Computed values

Calculations on InTe (space group P6₃/mmc) (on the lattice of InSe) with PET-MAD-S 1.6+D3(BJ) (machine-learned potential) (remark: without LO-TO splitting) yield a top zone-centre optical mode of 246 cm-1.
Calculations on ZrTiO₄ (space group P4̄2₁m) with GLLB-SC (remark: doubtful) yield a m_e* of 2.68 m_e.
With DFT-LDA, we obtain for Mg₁₄SnSb (space group Amm2) (-2.4% biaxial strain in the (001) plane) an electronic density of states near the Fermi level (within about 0.4 eV) of 0.423 states/eV per atom.
With GGA-PBEsol, we obtain for Sc₆CdB₂Sb (space group P4/mmm) (+3.6% uniaxial strain along [001]) a lattice constant a of 4.577 Å, a lattice parameter c of 9.620 Å, a mass density of 4.330 g/cm^3, an average nearest-neighbor distance of 2.502 Å, a d_min(Cd–first shell) of 3.237 Å and a longest center-to-vertex distance in the Cd coordination polyhedron of 3.314 Å.
Calculations on SrCaAl₄Si₄ (space group P2/m) with RPBE (remark: doubtful) yield an electronic density of states near the Fermi level (within about 0.2 eV) of 0.099 states/eV per atom.
With GGA-PBEsol, we obtain for Zr₂CN (space group P4/mmm) a B_0 of 254 GPa.
With GW (G0W0 from PBEsol), we obtain for Al₃P₂As (space group I4̄m2) a computed smallest direct gap of 2.547 eV.
Calculations on GeSi₃ (space group P3m1) (at 0.5 GPa) with B3LYP yield a computed energy gap of 1.67 eV.
Calculations on Y₂TaNbO₈ (space group P2) (at 4 GPa) with PBE0@PBE yield a computed energy gap of 6.34 eV.
Calculations on AgHg₂GaS₄ (space group Pmn2₁) with HSE06@PBE yield a computed energy gap of 1.28 eV.
Calculations on a 2D sheet of CrSBr with GGA-PBEsol (remark: doubtful) yield a m_e* of 0.34 m_e.
With MACE-MPA-0 (machine-learned potential), we obtain for NbTi₃O₈ (space group C2/m) (+1.2% uniaxial strain along [100]) a strain-induced change in total energy of 0.603 meV per atom and a uniaxial tensile stress (negative in compression) of 1.468 GPa.